{"formula": "ScAu4Zn6", "sg": "P-6m2", "xc": "r2SCAN meta-GGA", "closest Au–Zn contact distance [Å]": 2.53, "closest Sc–Au contact distance [Å]": 3.07}
{"formula": "BaPd4Ga6", "sg": "P-6m2", "xc": "r2SCAN meta-GGA", "Fermi-level DOS projected onto Ba 5d orbitals (per eV per Ba atom)": 0.31, "Fermi-level DOS projected onto Pd 4d orbitals (per eV per Pd atom)": 0.20, "Fermi-level DOS projected onto Ga 4s orbitals (per eV per Ga atom)": 0.077, "Fermi-level DOS projected onto Ga 4p orbitals (per eV per Ga atom)": 0.27}